r2SCAN+rVV10 with PBEsol's Born charges and ε∞ predicts that perovskite SrTiO$_{3}$ with 1 Sr replaced by Ba in a supercell of 4 formula units ((110) film at -2% biaxial strain, space group Pmm2, pseudocubic axes a ≤ b, single domain at 0 K and fixed strain) (remark: this method missed its lab check; functionals disagree over twofold along one direction; functionals disagree on how polar it is; for one orientation of the dopants; the cell is polar, so this may be a frozen ferroelectric's response; its symmetry isn't settled; omits the quantum motion that keeps real SrTiO3 non-polar) has a lowest eigenvalue of ε(0) of 107, a second-largest eigenvalue of the total (electronic + ionic) dielectric tensor of 112 and a largest principal static dielectric constant of 113.
DFT-LDA predicts that BaSnO$_{3}$ crystallized in a perovskite lattice (single-domain R$\bar{3}$c phase at 0 K, (111) thin film with +2% in-plane biaxial strain, axes a$_{pc}$ ≤ b$_{pc}$ ≤ c$_{pc}$, strain held fixed) (remark: not checked against measurements; functionals give different space groups) has a lowest eigenvalue of ε(0) of 20.5, a second-largest eigenvalue of the total (electronic + ionic) dielectric tensor of 21.6 and a largest principal static dielectric constant of 21.7.